First-principles data

At the BEEF-vdW level, In2ScY2(100) surface (space group P4/mbm) (15.6-Å-thick slab) (remark: doubtful: it includes the strain energy of another functional's geometry) shows a specific surface energy of 1.29 J m-2. According to EAM (force field), the (110) surface of FeNi5 (space group Pmmm) (4.0 Å film) has a specific surface energy of 1.63 J m-2. According to r2SCAN meta-GGA, ordered GaAs0.4Sb0.6(100) surface (space group I-4m2) (6.3-Å-thick slab) has a specific surface energy of 0.63 J m-2. At the DFT (PBEsol) level, the (110) surface of YScCu (space group I4mm) (14.1 Å film) shows a specific surface energy of 1.14 J m-2. According to optB86b-vdW, the (111) surface of Ca2Rh (space group Fm-3m) (15.7 Å film) (remark: doubtful: it includes the strain energy of another functional's geometry) has a specific surface energy of 0.69 J m-2. According to HSE06 hybrid DFT, TiWSiGe3(100) surface (space group C2) (8.4-Å-thick slab) (remark: doubtful: it includes the strain energy of another functional's geometry) has a specific surface energy of 1.53 J m-2. According to HSE06 hybrid DFT, Mo6Nb5Ta(001) surface (space group Immm) (13.5-Å-thick slab) (remark: doubtful: it includes the strain energy of another functional's geometry) has a specific surface energy of 2.90 J m-2. According to DFT (PBEsol), TaRb3Se2Po2(110) surface (space group Fmm2) (8.5-Å-thick slab) has a specific surface energy of 0.16 J m-2. According to PET-OMAD-S (machine-learned potential), ordered Mg0.2Zn0.8S0.6Te0.4(11-20) surface (space group R3m) (6.0-Å-thick slab) has a specific surface energy of 0.28 J m-2. At the DFT (PBEsol) level, Au4Nb(110) surface (space group I4/m) (13.5-Å-thick slab) shows a specific surface energy of 1.28 J m-2. According to optB88-vdW, the (010) surface of SrLaCuSe3 (space group P21/m) (10.3 Å film) (remark: doubtful: it includes the strain energy of another functional's geometry) has a specific surface energy of 0.87 J m-2. According to SevenNet-l3i5 (machine-learned potential), Al8Ti(100) surface (space group I4/mmm) (8.6-Å-thick slab) has a specific surface energy of 0.95 J m-2. According to r2SCAN meta-GGA, tellurium(001) surface (space group Pm-3m) (6.5-Å-thick slab) has a specific surface energy of 0.26 J m-2. At the MACE-MPA-0 (machine-learned potential) level, TiAlSiN(11-20) surface (space group P63mc) (4.2-Å-thick slab) (remark: doubtful: the cells may differ in a second way, such as a distortion that only some of them made, so their differences needn't come from the stated change) shows a specific surface energy of 1.01 J m-2. According to HISS, the (110) surface of NbIr8 (space group I4/mmm) (17.4 Å film) (remark: doubtful: it includes the strain energy of another functional's geometry) has a specific surface energy of 3.40 J m-2. According to DFT-LDA, GeSi6C(11-20) surface (space group R3m) (7.4-Å-thick slab) (remark: doubtful: it includes the strain energy of another functional's geometry) has a specific surface energy of 1.36 J m-2. At the r2SCAN meta-GGA level, CaSrGe(10-10) surface (space group P-62m) (6.9-Å-thick slab) shows a specific surface energy of 0.74 J m-2. According to SevenNet-l3i5 (machine-learned potential), the (001) surface of RbNaMgO2 (space group C2/c) (9.3 Å film) has a specific surface energy of 0.60 J m-2. At the SevenNet-l3i5 (machine-learned potential) level, gamma-Rh2SrAs2(101) surface (15.2-Å-thick slab) shows a specific surface energy of 0.57 J m-2. At the HSE06 hybrid DFT level, Rh2W(001) surface (space group I41/amd) (17.2-Å-thick slab) (remark: doubtful: it includes the strain energy of another functional's geometry) shows a specific surface energy of 3.46 J m-2. At the r2SCAN meta-GGA level, Nb5Se4(110) surface (space group I4/m) (13.9-Å-thick slab) shows a specific surface energy of 0.60 J m-2. At the r2SCAN+rVV10 level, ordered Mn2Ga0.5Al2.5(010) surface (space group C2/m) (7.9-Å-thick slab) shows a specific surface energy of 1.76 J m-2. According to DFT-LDA, GaBaGeH(11-20) surface (space group P3m1) (4.3-Å-thick slab) (remark: doubtful: it includes the strain energy of another functional's geometry) has a specific surface energy of 0.93 J m-2. At the r2SCAN meta-GGA level, Co2SrSb2(101) surface (space group I4/mmm) (4.0-Å-thick slab) shows a specific surface energy of 0.66 J m-2. At the r2SCAN meta-GGA level, AuNbHf(100) surface (space group P4/nmm) (6.8-Å-thick slab) shows a specific surface energy of 2.25 J m-2. According to HISS, Mo2WTa(010) surface (space group Imm2) (4.5-Å-thick slab) (remark: doubtful: it includes the strain energy of another functional's geometry) has a specific surface energy of 3.51 J m-2. According to DFT (PBEsol), MnSmSi(100) surface (space group P4/nmm) (7.8-Å-thick slab) has a specific surface energy of 1.44 J m-2. According to r2SCAN meta-GGA, the (11-20) surface of ZrTiNi2Ge2 (space group R3m) (8.1 Å film) has a specific surface energy of 2.30 J m-2. At the vdW-DF-C09 level, ordered Mg0.8Cd0.2Te(11-20) surface (space group R3m) (9.1-Å-thick slab) (remark: doubtful: it includes the strain energy of another functional's geometry) shows a specific surface energy of 0.47 J m-2. At the HSE06 hybrid DFT level, RhTi2N(11-20) surface (space group R-3m) (5.8-Å-thick slab) (remark: doubtful: it includes the strain energy of another functional's geometry) shows a specific surface energy of 2.36 J m-2. According to SevenNet-0 (machine-learned potential), Mg2SrP2O8(10-11) surface (space group P-3) (7.8-Å-thick slab) has a specific surface energy of 0.46 J m-2. According to PET-MAD-S 1.6 (machine-learned potential), the (100) surface of TaNb3C2 (space group Pmn21) (6.1 Å film) has a specific surface energy of 3.37 J m-2.